Simulation summary

With r2SCAN+rVV10, we obtain for a surface Ni atom (bonded to 6 Al and 3 Ni, and to S of the adsorbate; 0.2 Å below the adsorbate-free surface's top heavy atom) beside reacted SOCl2 (split into OS (on Al and Ni) and 2 × Cl (on Al and Ni)) on bare, unpassivated (110) NiAl (adsorbed at a surface density of 1.08 × 10¹⁴ per cm²) (remark: other products may be lower) a distance from Ni to its nearest bonded Al neighbour of 2.36 Å, a d_max(Ni–Al) of 2.75 Å, a length of the shortest nickel–nickel bond of 2.67 Å, a max. Ni-Ni bond distance of 2.86 Å and a r(Ni_surf–S_ads) of 2.17 Å.